## gas-phase dissociation AsH2Me → AsHMe + H
CCSD(T)//ωB97X-D3(BJ) results
remark: not checked against measurements
bond dissociation energy (BDE) at 0 K: 3.09 eV